Simulation summary

| Crystal | Case | Theory | Remark | Result |
|---|---|---|---|---|
| a-Hf2Si2O5N2 | reaction Hf-N + H2 → Hf-H + H-N of one molecule with one Hf-N bond, one typical bond, r = 2.41 Å, θ(Hf–N–X) = 90°/97°/129°, nearest neighbors of attacked Hf: 5 O and 3 N, of leaving N: 2 Si and 2 Hf | PBE0-D3(BJ) on r²SCAN+rVV10 geometries | the same calculation in r2SCAN+rVV10 missed its lab check on reaction energies; a learned potential made the glass; other bonds change too; the search is unsure in glasses with a metal; the attacked bond doesn't fully break; the search may have missed a lower form; the product is barely a minimum | product-state energy with the free molecule plus empty glass as the zero of energy (negative = more stable) 2.25 eV |
| ligand dissociation over Al-terminated NiAl(100) (*Ni(CH3NC(CH3)NCH2) → *Ni + *CH3NC(CH3)NCH2) | - | optB88-vdW//rev-vdW-DF2 | this method puts whole depositions too far uphill | reaction energy for separately adsorbed reactants and products -0.33 eV |
| surface reaction cyclo[CH2CH2CHCHCH2CHCHCH](ads) → cyclo[CCH2CH2CHCHCHCH2CH](ads) + H(ads) on Ir(100) | - | optB88-vdW//rev-vdW-DF2 | not checked against measurements | reaction energy for separately adsorbed reactants and products -0.08 eV |
| ligand dissociation over Al-terminated Ni2Al3(10-11) (*Ni(CH3N(CH2)CH2CH2N(CH3)CH3) → *Ni + *CH3N(CH2)CH2CH2N(CH3)CH3) | - | RPBE//rev-vdW-DF2 | this method puts whole depositions too far uphill | reaction energy for separately adsorbed reactants and products 0.09 eV |
| otherwise uncovered germanium (001) surface with 2×1 periodicity | reaction CH(CH3)2* → H* + C3H6(g) (β-hydride elimination; the group's β H atom goes to a surface Ge atom that is two bonds from its site) at the two atoms of one dimer (Ge-CH(CH3)2 and Ge-H), 2.56 nm² slab cell | HSE06-D3(BJ)//r²SCAN+rVV10 | not checked against measurements | reaction energy with products at infinite separation 2.04 eV; reaction energy with products still adsorbed 1.15 eV; energy cost of desorbing the gaseous product from the surface 0.90 eV |
| decomposition of chemisorbed or physisorbed CH3N(CH2)CHCH to surface-bound CH3N(CH)CHCH and H on Co/Si-terminated CoSi2(110) | - | r²SCAN+rVV10//rev-vdW-DF2 | not checked against measurements | reaction energy for separately adsorbed reactants and products -0.04 eV |
| bare (10-10) surface of β-Si3N4 | etch step F2(g) → 2 F (each on 1 Si), with the surface's N-Si and N-Si and N-Si parted (F2 breaking its F-F bond), periodic slab with a lateral area of 1.32 nm² | r²SCAN+rVV10 | not checked against measurements | ΔE_rxn from isolated reactants to product -11.55 eV |
| scission of surface-bound Hf(NH2)Br3 into surface-bound HfBr3 and NH2 on the Hf/N termination of HfN(100) | - | optB88-vdW//rev-vdW-DF2 | this method puts whole depositions too far uphill | reaction energy for separately adsorbed reactants and products 1.34 eV |
| a-ZnSnO3 | reaction Sn-O + NH3 → Sn-NH2 + H-O of one molecule with one Sn-O bond, site-averaged over 3 representative bonds | r²SCAN+rVV10 | this method missed its lab check on reaction energies; a learned potential made the glass; the search is unsure in glasses with a metal; at some sites the attacked bond doesn't fully break; at some sites the energy may include a settling of the glass; at some sites it includes a lasting rearrangement of the glass | product-state energy with the free molecule plus empty glass as the zero of energy (negative = more stable) 1.46 eV |
| amorphous SiO2 with a surface OH concentration of 4.1 × 10¹⁴ cm⁻² | etch step (*O)2SiF2 + HF(g) → (*O)SiF3 + *OH (HF breaking the Si-O back bond, with a neighbouring group of the surface as the proton's relay), site with one Si atom initially bonded to two F (1.58, 1.58 Å) and two O (1.59, 1.61 Å), 1.45 nm² surface cell | ωB97M-V//r²SCAN+rVV10 | not checked against measurements; one patch of a glass that a learned potential made; one site of one small amorphous model; the surface is metastable, as it has a lower form | reaction energy referenced to the separated reactants -0.34 eV; reaction energy relative to the separated reactants, at the most favorable site found -0.51 eV |
| RhCl(CO)2(a) → Rh(CO)2(a) + Cl(a) on the Rh(100) facet | - | optB88-vdW//rev-vdW-DF2 | this method puts whole depositions too far uphill | reaction energy for separately adsorbed reactants and products -0.47 eV |
| reaction SiH2Cl2* → SiHCl2* + H* on Ni/Si-terminated NiSi(111) precovered with 1.9 (Cp) per nm² | simulation cell of 1.54 nm² in the surface plane | rev-vdW-DF2 | not checked against measurements; an adsorbed state may be short-lived | reaction energy for separately adsorbed reactants and products -1.36 eV |
| surface step AlCl2* + CuCl* → AlCl3* + Cu* on the Al/Cu-terminated (001) surface of η2-CuAl, indexed with b < c < a | - | RPBE//rev-vdW-DF2 | this method puts whole depositions too far uphill | reaction energy for separately adsorbed reactants and products -0.09 eV |
| a-GeSe | reaction Ge-Se + HF → Ge-F + H-Se of one molecule with one Ge-Se bond, local geometry of one site selected for a low transition state: Ge–Se 2.55 Å, Ge–Se–Ge 107°, 2 Se nearest neighbours at the attacked Ge, 2 Ge at the leaving Se | rev-vdW-DF2 on r²SCAN+rVV10 geometries | the same calculation in r2SCAN+rVV10 missed its lab check on reaction energies; a learned potential made the glass; the attacked bond doesn't fully break | product-state energy with the free molecule plus empty glass as the zero of energy (negative = more stable) 0.00 eV |
| non-crystalline silicon oxycarbide containing 9 atom % C but no H (simulation cell Si42C10O64) | reaction Si-O + HBr → Si-Br + H-O of one molecule with one Si-O bond, attack on Si bonded to 4 O, cleaving one 1.67 Å bond to O that bridges 2 Si at 133°, site chosen for low product energy | r²SCAN on r²SCAN+rVV10 geometries | the same calculation in r2SCAN+rVV10 missed its lab check on reaction energies; the glass is a bond-switching model | product-state energy with the free molecule plus empty glass as the zero of energy (negative = more stable) -0.78 eV |
| surface reaction CH3OH_ads → CH3_ads + OH_ads on Mo(110) with an I precoverage of 6.2 × 10¹⁴ atoms/cm² | simulation cell of 1.12 nm² in the surface plane | optB88-vdW//rev-vdW-DF2 | not checked against measurements | reaction energy for separately adsorbed reactants and products -1.17 eV |
| reaction Zr(MeCp)2* → Zr(MeCp)* + (MeCp)* on Al-terminated D023-ZrAl3(110) | - | RPBE//rev-vdW-DF2 | this method puts whole depositions too far uphill | reaction energy for separately adsorbed reactants and products -0.77 eV |
| the reaction Cu(dmap)* → Cu* + dmap* on Al/Cu-terminated θ-CuAl2(101) | dmap: 1-dimethylamino-2-propoxide | r²SCAN+rVV10//rev-vdW-DF2 | this method puts whole depositions too far uphill | reaction energy for separately adsorbed reactants and products -0.01 eV |
| elementary reaction ZrBr4(ads) + SiCl3(ads) → ZrBr3(ads) + SiBrCl3(ads) on the Si-terminated (021) surface of ZrSi2 in the c < a < b setting | - | rev-vdW-DF2 | this method puts whole depositions too far uphill | reaction energy for separately adsorbed reactants and products 0.95 eV |
| OH-terminated α-Al2O3(0001) with a bridging-OH coverage of 15.3 per nm² | reaction O-H* + (O)2ZrCl2* → (O)3ZrCl* + HCl (later ligand exchange; following O-H* + ZrCl4 → O-ZrCl3* + HCl and then O-H* + O-ZrCl3* → (O)2ZrCl2* + HCl; the grafted Zr is bonded to two O and one OH of the surface), 1.37 nm² slab cell | rev-vdW-DF2//r²SCAN+rVV10 | not checked against measurements; other bonds change too | reaction energy with products at infinite separation 1.42 eV |
| hydrogenated amorphous silicon, with 10% H (modelled as H12Si108) | reaction Si-Si + HBr → Si-Br + H-Si of one molecule with one Si-Si bond, at one 2.29 Å bond picked as typical, with the attacked Si bonded to 1 H and 3 Si, and the leaving Si to 4 Si at angles of 103°, 113° and 123° to the bond | PBE0-D3(BJ) on r²SCAN+rVV10 geometries | the same calculation in r2SCAN+rVV10 missed its lab check on reaction energies; a learned potential made the glass; other bonds change too; some cells of the glass have a lower form; the attacked bond doesn't fully break | product-state energy with the free molecule plus empty glass as the zero of energy (negative = more stable) 0.54 eV |
| ligand-dissociation step Al(acac)(CH3)* → Al(acac)* + CH3* over Pt(111) | acac: acetylacetonate | r²SCAN+rVV10//rev-vdW-DF2 | this method puts whole depositions too far uphill | reaction energy for separately adsorbed reactants and products -0.27 eV |
| a-C:H with 36 at.% H (modeled as C96H54) | reaction C=C + HBr → C(Br)-CH of one molecule with one C=C bond, at one 1.37 Å bond picked for a low product, with the attacked C bonded to 1 H and 2 C, and the double bond's other C to 3 C at angles of 108° and 127° to the bond | PBE0-D3(BJ) on r²SCAN+rVV10 geometries | the same calculation in r2SCAN+rVV10 missed its lab check on reaction energies; the glass is a bond-switching model | product-state energy with the free molecule plus empty glass as the zero of energy (negative = more stable) -1.89 eV |
| reaction HI* → H* + I* on Ru(0001) precovered with 1.3 hfac per nm² | 1.59 nm² cell, hfac: hexafluoroacetylacetonate | r²SCAN+rVV10//rev-vdW-DF2 | not checked against measurements | reaction energy for separately adsorbed reactants and products -2.40 eV |
| H/InN(0001) | reaction In(CH3)3(g) + H* → In(CH3)2* + CH4(g) (exchange with a surface group; the molecule's C atom bonds to the surface group's H atom, and the rest of the molecule stays on the surface) at a surface In atom, three out of four top-layer atoms carry H, 1.30 nm² simulation cell | RPBE//r²SCAN+rVV10 | not checked against measurements; a carrier lies partly on the slab's underside; other bonds change too; the product isn't quite the equation's | E(adsorbed products) − E(separated reactants), before desorption -0.75 eV |
| amorphous HfO2 | reaction Hf-O + H2S → Hf-SH + H-O of one molecule with one Hf-O bond, lowest found in a search over such bonds | r²SCAN+rVV10 | this method missed its lab check on reaction energies; a learned potential made the glass; the search is unsure in glasses with a metal; the attacked bond doesn't fully break | product-state energy with the free molecule plus empty glass as the zero of energy (negative = more stable) 0.03 eV |
| SiHOCH(CH3)2* → SiOCH(CH3)2* + H* on the Si/Ti-terminated C54-TiSi2(131) surface (lattice parameters a < b < c) | - | r²SCAN+rVV10//rev-vdW-DF2 | not checked against measurements | reaction energy for separately adsorbed reactants and products 0.10 eV |
| reaction AlH(CH3)2* → AlH(CH3)* + CH3* on Al-terminated RuAl(100) precovered with 3.1 (Cp) per nm² | simulation cell of 1.61 nm² in the surface plane | r²SCAN+rVV10//rev-vdW-DF2 | this method puts whole depositions too far uphill; an adsorbed state may be short-lived | reaction energy for separately adsorbed reactants and products -0.20 eV |
| OH/H-terminated Si(100)-(2×1) (one of each per dimer, all OH on the same side of the dimer row) | reaction O-H* + O-InMe2* → (O)2InMe* + CH4 (later ligand exchange; following O-H* + InMe3 → O-InMe2* + CH4; the grafted In is bonded to one O and one OH of the surface), periodic cell with a 1.18 nm² cross section | HSE06-D3(BJ)//r²SCAN+rVV10 | not checked against measurements | reaction energy ΔE with the products at infinite separation 0.08 eV; ΔE_rxn to the adsorbed products, prior to product desorption -0.13 eV; ΔE for desorption of the volatile product 0.21 eV |
| the reaction W(C2H5)F* → WF* + C2H5* on W(110) | - | rev-vdW-DF2 | this method puts whole depositions too far uphill | reaction energy for separately adsorbed reactants and products -0.07 eV |
| H-covered Si0.5Ge0.5(100) surface (2×1, 1 H on each dimer atom) | etch step (*GeH)(*Si)2SiH + H2O2(g) → (*GeH)(*Si)SiH(OH) + *Si(OH) (H2O2 breaking the Si-Si back bond), Si site, nearest neighbors before the step: H 1.49 Å, Si 2.35 Å, Si 2.36 Å, Ge 2.46 Å, bond broken: 2.36 Å, cell area: 1.22 nm² | rev-vdW-DF2//r²SCAN+rVV10 | not checked against measurements; one random arrangement of the alloy | ΔE_rxn from isolated reactants to product -3.98 eV |
| a-Si4O5N2 | reaction Si-N + HBr → Si-Br + H-N of one molecule with one Si-N bond, one typical site, r(Si–N) = 1.73 Å, CN of attacked Si = 3 O + 1 N, CN of leaving N = 3 Si, θ(Si–N–Si) = 111°, 117° from the reacting bond | PBE0-D3(BJ) on r²SCAN+rVV10 geometries | the same calculation in r2SCAN+rVV10 missed its lab check on reaction energies; a learned potential made the glass; the attacked bond doesn't fully break | product-state energy with the free molecule plus empty glass as the zero of energy (negative = more stable) 1.71 eV |